First-principles data

Calculations on a neutral vacancy on the silicon sublattice in yttrium rhodium platinum silicide (YRhPtSi2) [I-4m2, No. 119] (25-atom cell, from the pure elements) with BEEF-vdW (remark: doubtful: it includes the strain energy of another functional's geometry) yield a formation energy E_f of 2.14 eV.